Formula, Case, Theory, Remark, Result
gas-phase reaction Al(dmap)Cl2 → Al(CH3NCH2CH(CH3)O)Cl2 + CH3, dmap: 1-dimethylamino-2-propoxide, ωB97M-V//PBE0-D3(BJ), not checked against measurements, reaction enthalpy Δ_rH at T = 298 K 334.9 kJ mol⁻¹
gas-phase reaction SeH(tBu) → SeH2 + Me2C=CH2, -, PBE0-D3(BJ), not checked against measurements, reaction enthalpy ΔH_r at T = 298 K 84.2 kJ mol⁻¹; ΔS_rxn at 298 K and 1 bar 159 J/(mol K)
gas-phase reaction Mg(EtCp)2 + HF → Mg(EtCp)F + EtCpH, -, ωB97M(2)//PBE0-D3(BJ), not checked against measurements, reaction enthalpy ΔH_r at T = 298 K -26.2 kJ mol⁻¹
gas-phase reaction CH3CH(CH3)CH3 → CH3C(CH3)CH3 + H, -, ωB97M(2)//PBE0-D3(BJ), not checked against measurements, reaction enthalpy Δ_rH at T = 298 K 406.5 kJ mol⁻¹
gas-phase reaction cyclo[CH2CH2CH2CH2CHCH] → chd + H2, "chd: 1,3-cyclohexadiene", RPBE//PBE0-D3(BJ), not checked against measurements, reaction enthalpy Δ_rH at T = 298 K 90.7 kJ mol⁻¹
gas-phase reaction CH2NCCH → CHCNCH + H, -, CCSD(T)//PBE0-D3(BJ), -, reaction enthalpy Δ_rH at T = 298 K 417.7 kJ mol⁻¹
gas-phase reaction SiMe3(NEt2) + HF → SiMe3F + HNEt2, -, CCSD(T)//PBE0-D3(BJ), not checked against measurements, reaction enthalpy ΔH_r at T = 298 K -96.2 kJ mol⁻¹
the gas-phase reaction IrH(PF3)4 → IrH(PF3)3 + PF3, -, r2SCAN+rVV10//PBE0-D3(BJ), not checked against measurements, reaction enthalpy Δ_rH at T = 298 K 177.1 kJ mol⁻¹